Q: What does transition-state theory on rev-vdW-DF2//r2SCAN+rVV10 (no better than guessing on published processes) give for the initial uptake of MoCl5 after the inhibitor benzenethiol (100 Pa; a full layer wherever it stays) on adsorbate-free Mo(110) against non-crystalline Si3N4 with 4.3 NH2 and 4.3 NH per square nanometre (P_prec = 10 Pa) (remark: this method missed its lab check on sticking probabilities; first steps on ideal surfaces, not a film's selectivity; one patch of a glass that a learned potential made; the limits are for a further step that takes 1 s or no time; the slab has a lower form; this approach missed its lab check on selectivity; uptake on Mo(110) may be too high; uptake on Si3N4 may be too high)?
A: The lower limit of log10 of the uptake-rate ratio Mo(110)/Si3N4 at 550 °C is 11.3 and the upper end of the range of log10(rate on Mo(110) / rate on Si3N4) for uptake at 550 °C is 18.8.